r2SCAN+rVV10//rev-vdW-DF2 predicts that CF2CO adsorbed on Ru(0001) (remark: the same calculation in rev-vdW-DF2 missed its lab check on binding energies) has a harmonic free energy of adsorption at 10 Pa (200 °C) of -2.35 eV, a harmonic free energy of adsorption at 10 Pa (300 °C) of -2.06 eV and a harmonic free energy of adsorption at 10 Pa (400 °C) of -1.77 eV.
RPBE//rev-vdW-DF2 gives H2 adsorption on Ni-terminated δ-Ni2Si(100), axes ordered b < a < c (remark: the same calculation in rev-vdW-DF2 missed its lab check on binding energies) a harmonic free energy of adsorption at 10 Pa (200 °C) of 0.61 eV, a harmonic free energy of adsorption at 10 Pa (300 °C) of 0.80 eV and a harmonic free energy of adsorption at 10 Pa (400 °C) of 0.99 eV.
optB88-vdW//rev-vdW-DF2 gives cyclo[C(CH2CH3)(SiI3)CHCHCHCH] adsorbed on Si-terminated CoSi2(111) (remark: the same calculation in rev-vdW-DF2 missed its lab check on binding energies) a harmonic free energy of adsorption at 10 Pa (200 °C) of 0.51 eV, a harmonic free energy of adsorption at 10 Pa (300 °C) of 0.80 eV and a harmonic free energy of adsorption at 10 Pa (400 °C) of 1.09 eV.
optB88-vdW//rev-vdW-DF2 gives the cyclo-C(CH3)CH2CH2CHCHCH adsorption structure on Mo(110) (remark: the same calculation in rev-vdW-DF2 missed its lab check on binding energies) a harmonic free energy of adsorption at 10 Pa (200 °C) of -1.07 eV, a harmonic free energy of adsorption at 10 Pa (300 °C) of -0.77 eV and a harmonic free energy of adsorption at 10 Pa (400 °C) of -0.47 eV.
rev-vdW-DF2 gives the Si-terminated C49-TiSi2(021) slab (cell edges a < c < b) with adsorbed CH3CH2CH2CH3 (remark: this method missed its lab check on binding energies) a harmonic free energy of adsorption at 10 Pa (200 °C) of 0.76 eV, a harmonic free energy of adsorption at 10 Pa (300 °C) of 0.98 eV and a harmonic free energy of adsorption at 10 Pa (400 °C) of 1.20 eV.
r2SCAN+rVV10//rev-vdW-DF2 predicts that the Al(C2H5)3 adsorbate on the Al/Ni-terminated NiAl(110) facet (remark: the same calculation in rev-vdW-DF2 missed its lab check on binding energies) has a harmonic free energy of adsorption at 10 Pa (200 °C) of 0.06 eV, a harmonic free energy of adsorption at 10 Pa (300 °C) of 0.35 eV and a harmonic free energy of adsorption at 10 Pa (400 °C) of 0.64 eV.
r2SCAN+rVV10//rev-vdW-DF2 predicts that SiF3N(CH3)2 on the Mo/Si-terminated (110) surface of tetragonal MoSi2 (remark: the same calculation in rev-vdW-DF2 missed its lab check on binding energies) has a harmonic free energy of adsorption at 10 Pa (200 °C) of 0.57 eV, a harmonic free energy of adsorption at 10 Pa (300 °C) of 0.86 eV and a harmonic free energy of adsorption at 10 Pa (400 °C) of 1.14 eV.
optB88-vdW//rev-vdW-DF2 gives SiCl3N(C(CH3)(NCH(CH3)2))(CH(CH3)2)* on Ni/Si-terminated NiSi(111) (remark: the same calculation in rev-vdW-DF2 missed its lab check on binding energies; a lower, chelated state may have been missed) a harmonic free energy of adsorption at 10 Pa (200 °C) of 0.32 eV, a harmonic free energy of adsorption at 10 Pa (300 °C) of 0.65 eV and a harmonic free energy of adsorption at 10 Pa (400 °C) of 0.97 eV.
r2SCAN+rVV10//rev-vdW-DF2 predicts that HCN adsorbed on Si-terminated Mo3Si(110) (remark: the same calculation in rev-vdW-DF2 missed its lab check on binding energies) has a harmonic free energy of adsorption at 10 Pa (200 °C) of -0.31 eV, a harmonic free energy of adsorption at 10 Pa (300 °C) of -0.04 eV and a harmonic free energy of adsorption at 10 Pa (400 °C) of 0.22 eV.